Simulation summary

One He atom in amorphous Si36F8O68 representing fluorosilicate glass (SiOF) with 7 at.% F (site of lowest insertion energy in one supercell, nearest atom of the unperturbed glass 3.12 Å from its center, tightest contact He–O 3.14 Å) was studied in r2SCAN+rVV10 (remark: not checked against measurements; the glass is a bond-switching model), where its ΔE_sol (free gas → dissolved state, negative if exothermic) equals -0.04 eV and its zero-point correction to the dissolution energy equals 0.01 eV. Within r2SCAN+rVV10, one N2 molecule in bond-switching model of amorphous SiO2 at normal density (site of lowest insertion energy in one supercell, nearest atom of the unperturbed glass 3.24 Å from its center, tightest contact N–O 3.15 Å) (remark: not checked against measurements; the glass is a bond-switching model) is found to have a ΔE_sol (free gas → dissolved state, negative if exothermic) of -0.29 eV and a zero-point correction to the dissolution energy of 0.02 eV. Within DFT-r2SCAN, interstitial C in RuAl [Pm-3m] (most stable site, C next to 2 Al and 4 Ru, C taken from CH4 with release of H2) (remark: not checked against measurements) is found to have an energy of solution ΔE_sol (ZPE not included) of 2.52 eV and a ZPE-corrected solution energy of 1.97 eV. an extra Mo atom in amorphous Ga2O3 (charge 0, mean over cells' lowest sites) was studied in PBEsol on r2SCAN geometries (remark: not checked against measurements; a learned potential made the glass; charge or spin leaves the guest in some cells; this method may prefer other sites), where its solution energy relative to bulk Mo equals 1.00 eV and its solution energy relative to a free Mo atom equals -6.12 eV.